Computed values

Calculations on AgInSe2 [I4/mcm] with PET-OMAD-S (machine-learned potential) yield a lowest Γ-point phonon frequency excluding acoustic modes (imaginary reported as negative) of -61.68 cm-1.